{"formula": "β-Ga2O3 (C2/m) with Mo on 4.17% of the Ga sites (1.6×10²¹ cm⁻³)", "case": "periodic array of neutral dopants, site beside 6 O, at the undoped r2SCAN lattice, no spin-orbit coupling", "xc": "LAK on r2SCAN geometries", "remark": "not checked against measurements; one dopant per cell can't show mixed charge states", "number of free carriers each dopant contributes to the host bands": 0.00}
{"formula": "Ca-substituted ZnO (P63mc, Zn-site dopant fraction 6.25%, dopant concentration 2.6×10²¹ cm⁻³)", "case": "periodic array of neutral dopants, at the undoped r2SCAN lattice, no spin-orbit coupling", "xc": "HSE06 on r2SCAN geometries", "remark": "not checked against measurements", "number of free carriers each dopant contributes to the host bands": 0.00, "computed intrinsic band gap of the host material [eV]": 2.514, "computed lowest unoccupied minus highest occupied band energy in the doped supercell over the k-point set [eV]": 2.679}
{"formula": "Fd-3m Si_(1−x)Sn_x with x = 1.85% (9.2×10²⁰ substitutional Sn atoms per cm³)", "case": "periodic array of neutral dopants, at the undoped r2SCAN lattice, no spin-orbit coupling", "xc": "r²SCAN", "remark": "not checked against measurements", "number of free carriers each dopant contributes to the host bands": 0.00}
{"formula": "S-substituted ZnO (P63mc, O-site dopant fraction 2.78%, dopant concentration 1.2×10²¹ cm⁻³)", "case": "periodic array of neutral dopants, at the undoped r2SCAN lattice, no spin-orbit coupling", "xc": "TASK on r2SCAN geometries", "remark": "not checked against measurements", "number of free carriers each dopant contributes to the host bands": 0.00}
{"formula": "Fd-3m Ge_(1−x)Sn_x with x = 0.463% (2.0×10²⁰ substitutional Sn atoms per cm³)", "case": "periodic array of neutral dopants, at the undoped r2SCAN lattice, no spin-orbit coupling, conduction band edge taken at L", "xc": "r²SCAN", "remark": "not checked against measurements", "number of free carriers each dopant contributes to the host bands": 0.00}
{"formula": "SiC (polytype 3C, space group F-43m, dopant Sn, Si-site dopant occupancy 3.12%, concentration 1.5×10²¹ cm⁻³)", "case": "periodic array of neutral dopants, at the undoped r2SCAN lattice, no spin-orbit coupling", "xc": "HSE06 on r2SCAN geometries", "remark": "not checked against measurements", "number of free carriers each dopant contributes to the host bands": 0.00, "computed intrinsic band gap of the host material [eV]": 2.223, "computed lowest unoccupied minus highest occupied band energy in the doped supercell over the k-point set [eV]": 2.218}
{"formula": "SiC (polytype 3C, space group F-43m, dopant In, C-site dopant occupancy 6.25%, concentration 3.0×10²¹ cm⁻³)", "case": "periodic array of neutral dopants, at the undoped r2SCAN lattice, no spin-orbit coupling", "xc": "LAK on r2SCAN geometries", "remark": "not checked against measurements; one dopant per cell can't show mixed charge states", "number of free carriers each dopant contributes to the host bands": 0.00}
{"formula": "F-43m SiGe with [Pb_Ge] = 1.5×10²¹ cm⁻³ (6.25% of Ge sites)", "case": "ordered alloy, periodic array of neutral dopants, at the undoped r2SCAN lattice, no spin-orbit coupling", "xc": "LAK on r2SCAN geometries", "remark": "not checked against measurements", "number of free carriers each dopant contributes to the host bands": 0.00}